Within DFT (r2SCAN), monoclinic Y4Zn2S [C2/m] is found to have an elastic tensor component C44 of 34.8 GPa, an elastic tensor component C55 of 43.1 GPa, an elastic tensor component C66 of 57.9 GPa, an elastic tensor component C15 of 1.3 GPa, an elastic tensor component C25 of 3.2 GPa and an elastic tensor component C35 of 2.4 GPa. Within DFT (r2SCAN), ZrIr5 [Cmmm] is found to have an elastic tensor component C44 of 218 GPa, an elastic tensor component C55 of 212 GPa and an elastic tensor component C66 of 193 GPa.